First-principles data

With r2SCAN, we obtain for a sheet of Zr2TiTe6 a work function of 5.02 eV.
Calculations on Ga₂NiSc (001) (space group Cmcm) (6.4 Å film) with PBEsol yield a work function of 4.19 eV.
Calculations on the (101) surface of Au8Al (space group I4/mmm) (10.8 Å film) with PBEsol yield a work function of 5.13 eV.
Calculations on Ta₂Ti₂C₃ (001) (space group C2/m) (5.2 Å film) with r2SCAN yield a work function of 3.34 eV.